Computed values

* Nb5Fe9Be2Ga2 in P-6m2: DFT (r2SCAN) density 7.94 g/cm³, energy above competing phases 49 meV/atom, cohesive energy 4.98 eV/atom, states at Fermi level 0.71 per eV per atom
* CsAlF3 in Fm-3m: hybrid DFT (HSE06) calculated least direct gap 5.35 eV